Computed values

According to r2SCAN with HSE06 band edges, N substituting for O in AgSnO(AsO4) (space group C2/c) (8f site at (0.1, 0.21, 0.62), in equilibrium with the host's decomposition products) has a defect formation energy at mid-gap of 3.75 eV.
At the r2SCAN with HSE06 band edges level, a Ca vacancy defect in Ca2VO4Cl (space group Pbcm) (4d site at (0.36, 0.53, 0.25)) shows an E(-/2-) - E_VBM of 1.96 eV and an E_CBM - E(-/2-) of 2.97 eV.